Within r²SCAN+rVV10, HfSi2N4 (Pnma) is found to have a magnetic moment of 0.0 Bohr magnetons per atom.
ErZrSbO5 (P-1) was studied in DFT-r2SCAN (remark: 4f moments left out), where its magnetic moment equals 0.0 Bohr magnetons per atom.
Na2OsF7 (P63mc) was studied in DFT-r2SCAN, where its magnetic moment equals 0.0 Bohr magnetons per atom.
Mg2InC (P63/mmc) was studied in DFT-r2SCAN, where its magnetic moment equals 0.0 Bohr magnetons per atom.
BaCr2SnS5 (P-1) was studied in DFT-r2SCAN (remark: the magnetic order is undecided), where its magnetic moment equals 0.3 Bohr magnetons per atom.
Within DFT-HSE06, Y3MoN5 (P21/m) is found to have a magnetic moment of 0.0 Bohr magnetons per atom.
CoNb2N3 (P63/mcm) was studied in DFT-r2SCAN, where its magnetic moment equals 0.0 Bohr magnetons per atom.
Within DFT-PBEsol, FeCoNi2B2 (P-42m) (remark: the magnetic order is undecided) is found to have a magnetic moment of 0.5 Bohr magnetons per atom.
ordered Zr0.25Ti0.75N (Cmmm) was studied in DFT-r2SCAN, where its magnetic moment equals 0.0 Bohr magnetons per atom.
Within DFT-r2SCAN, BaZr3O4N2 (C2/m) is found to have a magnetic moment of 0.0 Bohr magnetons per atom.
Within DFT-r2SCAN, Mg2PtAs (P63/mmc) is found to have a magnetic moment of 0.0 Bohr magnetons per atom.
FeRuO4 (I41md) was studied in r²SCAN+U, where its magnetic moment equals 0.0 Bohr magnetons per atom.
In experiments on MnAu2 (I4/mmm), the saturation moment per atom is 1.16 μB (in a saturating field, field-induced ferromagnetic state, above 20 kOe). Within r²SCAN+rVV10, MnAu2 (Cmcm) is found to have a magnetic moment of 0.0 Bohr magnetons per atom.
MoGeBi (Pm) was studied in r²SCAN+rVV10, where its magnetic moment equals 0.0 Bohr magnetons per atom.
Within DFT-r2SCAN, Ni7IrTa4Te8 (Cm) is found to have a magnetic moment of 0.0 Bohr magnetons per atom.
TaWO5 (C2/c) was studied in r²SCAN+U, where its magnetic moment equals 0.0 Bohr magnetons per atom.
Within DFT-PBEsol, 4H hexagonal perovskite barium rhodate (remark: the magnetic order is undecided) is found to have a magnetic moment of 0.1 Bohr magnetons per atom.
In2TeSe5 (P-1) was studied in r²SCAN+rVV10, where its magnetic moment equals 0.0 Bohr magnetons per atom.
ScRu3Ge (P21/m) was studied in DFT-r2SCAN, where its magnetic moment equals 0.0 Bohr magnetons per atom.
LaCoC (P21/c) was studied in DFT-r2SCAN, where its magnetic moment equals 0.0 Bohr magnetons per atom.
Within DFT-r2SCAN, Sr2P (R-3m) (remark: the magnetic order is undecided) is found to have a magnetic moment of 0.3 Bohr magnetons per atom.
Bi2ZrO5 (P-4) was studied in r²SCAN+rVV10, where its magnetic moment equals 0.0 Bohr magnetons per atom.
Ga2SiS5 (P42/m) was studied in r²SCAN+rVV10, where its magnetic moment equals 0.0 Bohr magnetons per atom.
BaRu2O5 (P-1) was studied in DFT-r2SCAN, where its magnetic moment equals 0.0 Bohr magnetons per atom.